Calculated properties

compound	space group	system	theory	volume [A^3/atom]
Ni$_{4}$AuPdRh$_{2}$Ge$_{4}$	I4mm, no. 107	(001) plane strained biaxially by -0.8%	PET-OMAD-S (machine-learned potential)	13.1